{"compound": "CsCl-type IrAl(110) / about 10 Å of melt-quenched TiN / CsCl-type IrAl(110) junction", "system": "lowest-E of 3 small models, layers in order from the bottom up, parallel close-packed rows", "method": "LAK + Landauer transport", "remark": "the same calculation in r2SCAN missed its lab check on sharp joins of pure metals; a learned potential made the glass", "AR [fΩ m²]": 19.4, "mean reflection coefficient for electrons [%]": 84.5, "Landauer–Büttiker conductance per unit area [×10¹⁵ S/m²]": 0.04364}
{"compound": "pristine monoclinic HfO2(-111)", "system": "surface Hf atom (bonded to 5 O, and to Cl of the adsorbate; 0.9 Å below the adsorbate-free surface's top heavy atom; one of 2 alike) beside the adsorbed product of the step HfCl3* → HfCl2* + Cl* (earlier: HfCl4 dissociates at its bond to Cl), areal coverage of 0.76 per square nanometer", "method": "r²SCAN on r²SCAN+rVV10 geometries", "remark": "the product may have lower forms", "ground-state q_Bader(Hf) [e]": 2.60, "Bader charge on Hf in the core-hole state, including the charge of the hole [e]": 2.71, "initial-state ΔBE(Hf 4f7/2) range across like atoms (max − min) [eV]": 0.14}
{"compound": "a shorted capacitor of tetragonal (P4mm) BaTiO3 (001) between NiO2-ended LaNiO3(001) electrodes", "system": "17 cation planes thick, ending in BaO, cubic perovskite LaNiO3 strained to fit the film, abrupt single-domain model", "method": "r²SCAN+rVV10", "remark": "not checked against measurements; a band edge is near the Fermi level in r2SCAN+rVV10, so carriers may spill into the film", "mid-film out-of-plane polarization as a fraction of the bulk value [%]": 67}
{"compound": "dissociation of adsorbed CHNH into HCN* and H* on Al-terminated Al3Ta(110)", "method": "r²SCAN+rVV10//rev-vdW-DF2", "remark": "not checked against measurements", "surface reaction energy ΔE, each adsorbate in its own cell [eV]": 0.56}
{"compound": "reaction SF5(g) + e⁻ → SF4(g) + F⁻(g)", "method": "r²SCAN-D4//ωB97X-D3(BJ)", "remark": "not checked against measurements", "Eth (thermochemical, 0 K) [eV]": -1.28}
{"compound": "single Cu adatom on Co(0001) with 0.25 ML Ge substituted into the top layer", "method": "RPBE", "remark": "not checked against measurements; the added element's arrangement is assumed", "hopping barrier along the easiest diffusion direction [eV]": 0.286}
{"compound": "Mg5Ga2", "space_group": "Ibam", "system": "r2SCAN structure, axes c < a < b", "method": "r²SCAN + spin-orbit coupling + Boltzmann transport with a constant mean free path", "remark": "the same calculation in r2SCAN missed its lab check; the mean Hall coefficient's sign depends on the scattering that is assumed", "Hall carrier density at 295 K from the absolute value of the average Hall coefficient [×10²² cm⁻³]": 30.3, "Hall mobility μH at 295 K per nanometer of mean free path [cm2/V·s]": 0.131}
{"compound": "reaction of [Ni(H2O)6]²⁺ with C7H4O3²⁻ in water to give [Ni(C7H4O3)(H2O)4] and 2 H2O", "system": "ligand, in any protonation state: salicylate", "method": "r²SCAN-D4/SMD//B3LYP-D4 with 12 explicit outer waters", "remark": "the same calculation in ωB97M-V/SMD missed its lab check; the method's mean absolute error on like measurements is 1.9 log units", "log K for binding at 25 °C": 11.8}
{"compound": "an isolated pair of neutral As and W atoms", "system": "lowest electronic state found", "method": "scalar-relativistic r²SCAN", "highest occupied molecular orbital energy at a separation of 0.35 Å [eV]": -2.23, "highest occupied molecular orbital energy at a separation of 0.4 Å [eV]": -2.04, "highest occupied molecular orbital energy at a separation of 0.45 Å [eV]": -1.99, "highest occupied molecular orbital energy at a separation of 0.5 Å [eV]": -2.55, "highest occupied molecular orbital energy at a separation of 0.6 Å [eV]": -4.30, "highest occupied molecular orbital energy at a separation of 0.7 Å [eV]": -4.19}
{"compound": "Zn(C2H5)2 adsorbed on Rh(111) precovered with 6.0 Cl per nm²", "system": "1.01 nm² cell", "method": "rev-vdW-DF2", "remark": "this method missed its lab check on clean surfaces", "adsorption energy E_ads (negative = bound) [eV]": -0.75}
{"compound": "diffusion of the Si self-interstitial along the Σ5 (210)[001] symmetric tilt grain boundary in fluorite NiSi2", "method": "RPBE", "remark": "not checked against measurements", "migration barrier Em, [001] direction [eV]": 0.49, "migration barrier Em, [1-20] direction [eV]": 0.49}
{"compound": "splitting of a free RuO3F molecule into neutral RuO2F and O fragments", "method": "r²SCAN-D4//ωB97X-D3(BJ)", "remark": "not checked against measurements", "ΔE_diss(0 K) [eV]": 3.86}
{"compound": "gaseous Se(OH)(OMe)", "system": "name: hydroxo(methoxo)selenium", "method": "ωB97M-V//ωB97X-D3(BJ)", "Se 4p component of the MO emptied upon vertical ionization [%]": 84, "O 2p component of the MO emptied upon vertical ionization [%]": 11, "RMS radius of the orbital vacated by vertical ionization [angstrom]": 1.5}
{"compound": "rutile phase of TiO2", "system": "(111) film at 25% of the full misfit strain on IrO2, space group C2/m", "method": "HSE06 on r²SCAN+rVV10 geometries", "remark": "not checked against measurements; its symmetry isn't settled", "theoretical E_gap [eV]": 3.41}
{"compound": "cristobalite-like germanium diselenide", "space_group": "I-42d, No. 122", "system": "F replacing Se", "method": "r²SCAN+rVV10 with HSE06 band edges + a polaron self-interaction correction", "remark": "may be too deep; a charge may not be stable; this method missed its lab check", "acceptor ionization energy (-1/0) [eV]": 1.21, "(-1/0) charge transition level below the CBM [eV]": 1.16}
{"compound": "parallel bilayer of PtSe2 on HfS2 midway between AbC AbC and AbC BcA stacking", "system": "site order bottom to top, uppercase = anion, coherently strained layers", "method": "optB86b-vdW", "remark": "not checked against measurements", "Δφ (electrostatic potential in vacuum, above minus below) [mV]": 26.9}
{"compound": "hexagonal BaAg5", "space_group": "P6/mmm, No. 191", "method": "PBEsol", "remark": "not checked against measurements", "ρ₀λ product along a (constant mean free path approximation) [×10⁻¹⁶ Ω m²]": 20.1, "ρ₀λ product along c (constant mean free path approximation) [×10⁻¹⁶ Ω m²]": 9.21, "orientation-averaged ρ₀λ figure of merit in the constant-mean-free-path approximation [×10⁻¹⁶ Ω m²]": 14.4}
{"compound": "NH2 adsorbed on Ru(0001) precovered with 1.3 chd per nm²", "system": "1.59 nm² cell, chd: 1,3-cyclohexadiene", "method": "r²SCAN+rVV10//rev-vdW-DF2", "remark": "the same calculation in rev-vdW-DF2 missed its lab check on clean surfaces; the search may have missed a lower arrangement of the layer", "formation energy with NH3(g) and H2(g) as reference states [eV]": -0.67}
{"compound": "non-crystalline Al2O3 with 7.2 surface OH groups per square nanometer", "system": "reaction OctPO3H2 → C8H18O3P* + H* (by O-H scission; OctPO3H2 = octylphosphonic acid), lateral cell area: 2.22 nm²", "method": "rev-vdW-DF2//r²SCAN+rVV10", "remark": "r2SCAN+rVV10 missed its lab check on barriers; includes a surface proton's move; one patch of a glass that a learned potential made; other bonds change too; the slab has a lower form", "activation barrier relative to the adsorbed state [eV]": 0.69}
{"compound": "aqueous half-reaction [WO(OH)3(H2O)2] + e⁻ ⇌ [W(OH)5(H2O)]⁻", "method": "PBE0-D3(BJ)/SMD//B3LYP-D4 with 12 explicit outer waters", "remark": "the method's mean absolute error on like measurements is 0.19 V", "standard reduction potential vs. SHE [V]": -1.26}
{"compound": "Al(CH3)2Cl2* fragmentation step giving Al(CH3)Cl2* + CH3* on a θ-CuAl2(001) slab terminated by Al", "method": "harmonic transition-state theory on rev-vdW-DF2", "remark": "this method missed its lab check on barriers", "log10(kf/s⁻¹) at 200 °C": 5.2, "log10(kf/s⁻¹) at 300 °C": 6.4, "log10(kf/s⁻¹) at 400 °C": 7.2, "300 °C reverse rate constant per site at unit coverages, log10(k/s⁻¹)": 4.8}
{"compound": "gas-phase dissociative ionization e⁻ + Si(nBu)F2 → SiF2 + nBu⁺ (rearranged) + 2 e⁻", "method": "PBE0-D3(BJ)//ωB97X-D3(BJ)", "remark": "not checked against measurements", "Eth (thermochemical, 0 K) [eV]": 8.82}
{"compound": "SiOCH model surface of methylated a-SiO2 (2.8 Si-CH3/nm², 1.4 OH/nm²)", "system": "reaction O-H* + Hf(NMe2)4 → O-Hf(NMe2)3* + HNMe2 (Hf(NMe2)4 = tetrakis(dimethylamido)hafnium) at a full inhibitor layer of (dimethylamino)trimethylsilane (bound by SiMe3(NMe2) + H* → SiC3H9* + C2H7N; 0.7 per nm²), lateral cell area: 1.45 nm²", "method": "ωB97M-V//r²SCAN+rVV10", "remark": "not checked against measurements; one patch of a glass that a learned potential made; the slab may have a lower form", "ΔEr for forming the adsorbed products from the non-interacting reactants [eV]": -1.73, "reaction energy including product desorption, relative to the separated reactants [eV]": -1.04}
{"compound": "ZrO2 in the polar orthorhombic Pca2_1 structure with Gd replacing 12.5% and Si replacing 6.25% of the cations, charge-balanced by vacancies on 3.12% of the O sites", "system": "zero external stress, one Zr26Gd4Si2O62 SQS supercell, one domain, index 1 for the long axis and 3 for the polar axis, pointing along P relative to fluorite", "method": "LDA", "remark": "not checked against measurements; the polar phase is strongly distorted", "piezoelectric strain constant d31 [pm/V]": 4.1, "piezoelectric strain constant d32 [pm/V]": -1.7, "piezoelectric strain constant d15 [pm/V]": 4.9, "piezoelectric strain constant d24 [pm/V]": 13.0}